Simulation summary

crystal & space group & method & remark & Rb$_{2}$NaRhBr$_{6}$–Rb$_{2}$NaRhI$_{6}$ mixing energy (P$\bar{3}$m1 endmembers as reference) [meV/atom] \\
\hline
Rb$_{2}$NaRhI$_{4}$Br$_{2}$ & C2/m, #12 & HSE06 & doubtful: it includes the strain energy of another functional's geometry & 2.473 \\